Calculated properties

We ran HSE06 on the point defect Hᵢ in diamond cubic silicon (charge 0, spin 1/2, about D3d symmetry, nucleus: Si with 4 Si at 2.36 Å, 6.64 Å from the atom with the most spin, mean of 2 alike) (remark: this charge is never the stable one; probably depends on the cell's size; the isotropic part lacks core polarization) and found that its isotropic ²⁹Si hyperfine coupling a is -6.77 MHz and its axial ²⁹Si hyperfine coupling b (A∥ = a + 2b) is -0.04 MHz.